Simulation summary

Mg4AgGa5 in P4/mmm; r2SCAN; 450 nm reflectance 78 %; 550 nm reflectance 69 %; 633 nm reflectance 69 %; 650 nm reflectance 69 %
SrCu2AlSi in #44; r2SCAN; average volume of strontium atoms by Bader partitioning 17.7 Å3; average volume of copper atoms by Bader partitioning 18.7 Å3; average volume of aluminum atoms by Bader partitioning 10.9 Å3; average volume of silicon atoms by Bader partitioning 25.1 Å3
Pd5Sb in C2/m; r2SCAN; resistivity–mean free path product along the worst axis 14.5 ×10⁻¹⁶ Ω m²
orthorhombic perovskite BaPuO3; r2SCAN+U; average volume of barium atoms by Bader partitioning 24.0 Å3; average volume of plutonium atoms by Bader partitioning 15.9 Å3; average volume of oxygen atoms by Bader partitioning 14.9 Å3